{"formula": "bare NiAl(110)", "case": "Cl atom (bonded to 2 Ni and Al of the surface) of reacted ClF3 (split into Cl (on Al and Ni) and 3 × F (on Al)), coverage 1.08 per nm²", "xc": "r2SCAN+rVV10", "remark": "other products may be lower", "minimum adsorbate–substrate bond length d(Cl–Ni) [angstrom]": 2.30, "longest adsorbate–surface Cl–Ni bond [angstrom]": 2.38, "r(Cl_ads–Al_surf) [angstrom]": 2.34, "height above the topmost non-hydrogen atom of the adsorbate-free surface [angstrom]": 1.5}